Calculated properties

Within DFT-r2SCAN, Bi substituting for Pb in PbRu2TiO6 [R3] (1 in 4) is found to have a lattice parameter a of 5.315 Å, a lattice parameter c of 14.42 Å, a ⟨d⟩ from the doped site to its 3 NNs of 2.229 Å and a per-atom volume change ΔV/V$_{0}$ of 0.045 %.
Within PET-OMAD-S (machine-learned potential), neutral $\mathrm{Mg_{Pd}}$ (site 1 of 3) in intermetallic Mg$_{2}$Pd$_{3}$Sn$_{2}$ [R3m] (pure-element reservoirs, 28-atom supercell) is found to have an E$_{form}$ of 1.93 eV.
Neutral $\mathrm{As_{i}}$ in Sc$_{2}$AsTe [P6$_{3}$/mmc] (pure-element reservoirs, 32-atom supercell) was studied in BEEF-vdW (remark: doubtful: it includes the strain energy of another functional's geometry), where its E$_{form}$ equals 3.49 eV.
A slab cut parallel to the (110) plane of gold silicide (Au$_{4}$Si) (t ≈ 8 Å, outermost Au atoms replaced with Ag) was studied in DFT-r2SCAN, where its EA equals 3.73 eV.
$\mathrm{Mg_{Co}}$ in titanium cobalt germanide (TiCoGe) [P31m] (1-in-9 replacement) was studied in DFT-PBEsol, where its lattice parameter a equals 6.250 Å, its lattice parameter c equals 3.580 Å, its ⟨d⟩ from the doped site to its 12 NNs equals 2.760 Å and its per-atom volume change ΔV/V$_{0}$ equals 2.459 %.
Within GAM, neutral $\mathrm{Vac_{Bi}}$ in Ba$_{4}$BiTeO [P2$_{1}$/m] (28-site supercell) is found to have an electronic density of states near the Fermi level (within about 0.4 eV) of 0.753 states/eV per atom.
Within DFT-PBEsol, $\mathrm{Y_{Sc}}$ in intermetallic ScCuZnAl [F$\bar{4}$3m] (1-in-8 replacement) is found to have a ΔE$_{sub}$ of 0.23 eV.
Within DFT-HSE06, the (110) intermetallic FeIr$_{2}$Rh surface [Pmm2] (8.7 Å thick film) (remark: not the ground state) is found to have a net magnetization of 0.95 μB/atom.
Within LDA+U, SrVSi$_{2}$O$_{7}$ [P2$_{1}$/m] is found to have a highest spin moment of any atom of 1.042 μB.
Within DFT-HSE06, magnesium zinc cadmium telluride (Mg$_{4}$Zn$_{3}$CdTe$_{8}$) [C2] is found to have a calculated bandgap energy of 2.60 eV.
strontium calcium zinc phosphide (SrCaZnP$_{2}$) [Cmc2$_{1}$] was studied in DFT-r2SCAN, where its calculated min. direct gap equals 1.458 eV.
MgZn$_{3}$S$_{2}$TeSe [Pm] was studied in TASK, where its hole eff. mass (directional harmonic avg.) equals 0.413 m0.
$\mathrm{As_{N}}$ in C$_{2}$NH$_{8}$Br [P2$_{1}$/m] (1-in-4 replacement) was studied in r²SCAN+D3(BJ), where its calculated largest E$_{g}$ near the Fermi energy equals 5.231 eV and its calculated HOMO-LUMO gap equals 5.231 eV.
Within DFT-PBEsol, strontium platinum iodide (Sr$_{2}$PtI) [P2$_{1}$/m] is found to have a θ$_{D}$ from elastic constants of 169.2 K.
Within DFT-HSE06, the (001) Cs$_{5}$HBr$_{4}$ surface [I4/mmm] (17.6 Å thick film) is found to have an EA of 0.89 eV.
$\mathrm{Co_{Nb}}$ in niobium oxide (Nb$_{2}$O$_{5}$) [P$\bar{1}$] (1-in-8 replacement) was studied in DFT-HSE06 (remark: doubtful: it includes the strain energy of another functional's geometry), where its ΔE$_{sub}$ equals 9.41 eV.